Computed values

PET-MAD-S 1.6 (machine-learned potential) predicts that Ga2AlInAs2BiSb in Pm, no. 6 has a transverse speed of sound in a polycrystal of 2.277 km/s and an elastic Debye temperature of 248.5 K.

Stillinger-Weber (force field) predicts that HgZn3Te2Se2 in Cm, no. 8 has a transverse speed of sound in a polycrystal of 2.033 km/s and an elastic Debye temperature of 226.8 K.